[DFT-r2SCAN] (100) cubic Ta3Nb surface (Pm-3n, No. 223): vacuum work function = 3.86 eV
[DFT-r2SCAN] (0001) rhombohedral LiCa2Pd3 surface (R-3m, No. 166): vacuum work function = 2.67 eV